First-principles data

hexagonal CsGa₃(SeO₃)₂F₆ (P6₃mc, no. 186); r2SCAN; in-plane (ab) electron effective mass 3.9 mₑ; electron effective mass along the c axis 7.5 mₑ